DFT results

a-InGaZnO$_{4}$ cooled at a rate of 270 × 10¹² K/s, O atom (neighbours Zn at 1.93 Å (which has 4 O), Zn at 2.09 Å (4 O), In at 2.18 Å (4 O), In at 2.23 Å (6 O); 3.15 Å from the defect) at an O vacancy (charge 0; the missing O was bonded to 2 In and 1 Ga; nearest metals In at 1.7 Å, In at 1.8 Å, Ga at 2.4 Å, Ga at 3.5 Å and In at 3.7 Å) by r2SCAN meta-GGA (remark: not checked against measurements; a learned potential made the glass; includes a lasting rearrangement of the glass; with the core hole its sign may differ) → initial-state oxygen 1s core-electron binding energy minus its mean value in the film without defects 0.20 eV, change in the atom's initial-state O 1s binding energy on introducing the defect 0.55 eV